DFT results

According to PBEsol, rock-salt PbS (+3.6% (001) biaxial strain, out-of-plane dimension fixed) has an elastic strain energy of 29.49 meV per atom and an avg. in-plane stress (+ = tension) of 4.662 GPa. According to MACE-MPA-0 (machine-learned potential), C54 TiSi2 (Fddd) (biaxially strained by -1% in the (001) plane) has an elastic strain energy of 2.380 meV per atom and an avg. in-plane stress (+ = tension) of -2.790 GPa. According to Tersoff (force field), ordered Ge0.75Si0.25 (P-4m2) (+4.5% [001] uniaxial strain) has an elastic strain energy of 15.22 meV per atom and a uniaxial normal stress (compression negative) of 4.965 GPa. At the PET-OMAD-S (machine-learned potential) level, B1 ZrN (+1.5% [110] uniaxial strain) shows an elastic strain energy of 2.303 meV per atom and a uniaxial normal stress (compression negative) of 4.179 GPa. At the EAM (force field) level, Ag (Fm-3m) (-1.5% biaxial strain in the (001) plane) shows an elastic strain energy of 2.087 meV per atom and an avg. in-plane stress (+ = tension) of -1.364 GPa. At the r2SCAN+rVV10 level, 2H-SiC (P63mc) (+0.5% biaxial strain in the (10-10) plane) shows an elastic strain energy of 0.849 meV per atom and an avg. in-plane stress (+ = tension) of 2.878 GPa. At the PBE level, C (Fd-3m) (biaxially strained by -1% in the (001) plane) shows an elastic strain energy of 4.260 meV per atom and an avg. in-plane stress (+ = tension) of -11.91 GPa. According to PBEsol, antifluorite Li2Se (biaxially strained by -2% in the (111) plane) has an elastic strain energy of 4.143 meV per atom and an avg. in-plane stress (+ = tension) of -1.796 GPa. According to r2SCAN, GaBAsSb (R3m) (+1.6% biaxial strain in the (0001) plane) has an elastic strain energy of 6.502 meV per atom and an avg. in-plane stress (+ = tension) of 3.069 GPa. At the PET-OMat-S (machine-learned potential) level, B2 RuAl (biaxially strained by -0.75% in the (111) plane) shows an elastic strain energy of 1.915 meV per atom and an avg. in-plane stress (+ = tension) of -3.071 GPa. At the AM05 level, rutile SnO2 (P42/mnm) (-1% uniaxial strain along [001]) shows an elastic strain energy of 1.137 meV per atom and a uniaxial normal stress (compression negative) of -2.909 GPa. According to WC, beta-Li3N (+3% axial strain along [1-100] at fixed cross-section) has an elastic strain energy of 2.716 meV per atom and a uniaxial normal stress (compression negative) of 3.117 GPa. At the r2SCAN level, alpha-GeTe (R3m) (-3% (0001) biaxial strain, out-of-plane dimension fixed) shows an elastic strain energy of 19.77 meV per atom and an avg. in-plane stress (+ = tension) of -3.963 GPa. According to PET-OMAD-S (machine-learned potential), AlBN2 (P-4m2) (+2% (110) biaxial strain, out-of-plane dimension fixed) has an elastic strain energy of 11.92 meV per atom and an avg. in-plane stress (+ = tension) of 11.39 GPa. At the PET-MAD-S 1.6 (machine-learned potential) level, Mo (+1% [111] uniaxial strain) shows an elastic strain energy of 1.144 meV per atom and a uniaxial normal stress (compression negative) of 2.396 GPa. According to PBEsol, ordered In0.5Ga0.5N (R3m) (+1.2% [0001] uniaxial strain) has an elastic strain energy of 1.570 meV per atom and a uniaxial normal stress (compression negative) of 3.310 GPa. According to Tersoff (force field), ordered Ge0.25Si0.75 (P3m1) (biaxially strained by +1.6% in the (0001) plane) has an elastic strain energy of 6.682 meV per atom and an avg. in-plane stress (+ = tension) of 3.172 GPa. At the SevenNet-0 (machine-learned potential) level, NaN3 (R-3m) (+3% uniaxial strain along [11-20], other dimensions held) shows an elastic strain energy of 1.564 meV per atom and a uniaxial normal stress (compression negative) of 1.045 GPa. At the r2SCAN level, ordered Sn0.25Si0.75 (P3m1) (biaxially strained by -2% in the (0001) plane) shows an elastic strain energy of 11.30 meV per atom and an avg. in-plane stress (+ = tension) of -3.998 GPa. According to Tersoff (force field), wurtzite ZnO (P63mc) (+1.2% biaxial strain in the (0001) plane) has an elastic strain energy of 2.334 meV per atom and an avg. in-plane stress (+ = tension) of 2.648 GPa. According to MEAM (force field), AlN (biaxially strained by +3% in the (0001) plane) has an elastic strain energy of 17.46 meV per atom and an avg. in-plane stress (+ = tension) of 8.075 GPa. According to GFN1-xTB (tight binding), AlAs (-3% [110] uniaxial strain) has an elastic strain energy of 5.113 meV per atom and a uniaxial normal stress (compression negative) of -2.584 GPa. At the PBEsol+D3(BJ) level, LiF (biaxially strained by +1% in the (111) plane) shows an elastic strain energy of 0.413 meV per atom and an avg. in-plane stress (+ = tension) of 1.749 GPa. At the LDA level, Li3Sb (Fm-3m) (+0.5% [111] uniaxial strain) shows an elastic strain energy of 0.093 meV per atom and a uniaxial normal stress (compression negative) of 0.540 GPa. At the r2SCAN level, c-BN (+1.2% [001] uniaxial strain) shows an elastic strain energy of 1.888 meV per atom and a uniaxial normal stress (compression negative) of 9.101 GPa. At the SevenNet-l3i5 (machine-learned potential) level, GaBP2 (P3m1) (biaxially strained by -1% in the (0001) plane) shows an elastic strain energy of 1.690 meV per atom and an avg. in-plane stress (+ = tension) of -1.735 GPa. According to PET-OMat-S (machine-learned potential), cubic BAs (biaxially strained by -1.5% in the (001) plane) has an elastic strain energy of 6.164 meV per atom and an avg. in-plane stress (+ = tension) of -4.729 GPa. At the GFN1-xTB (tight binding) level, ordered Ga0.5Al0.5As (P3m1) (+3.6% axial strain along [0001] at fixed cross-section) shows an elastic strain energy of 10.54 meV per atom and a uniaxial normal stress (compression negative) of 3.928 GPa. According to MACE-MPA-0 (machine-learned potential), beta-PdCu (+2% axial strain along [110] at fixed cross-section) has an elastic strain energy of 3.977 meV per atom and a uniaxial normal stress (compression negative) of 4.503 GPa. At the PBEsol level, InP (+2% (111) biaxial strain, out-of-plane dimension fixed) shows an elastic strain energy of 9.725 meV per atom and an avg. in-plane stress (+ = tension) of 2.955 GPa. At the SevenNet-l3i5 (machine-learned potential) level, ZnTe (biaxially strained by +0.8% in the (001) plane) shows an elastic strain energy of 0.566 meV per atom and an avg. in-plane stress (+ = tension) of 0.386 GPa. At the PBE level, GaN (-3% (0001) biaxial strain, out-of-plane dimension fixed) shows an elastic strain energy of 34.88 meV per atom and an avg. in-plane stress (+ = tension) of -15.77 GPa.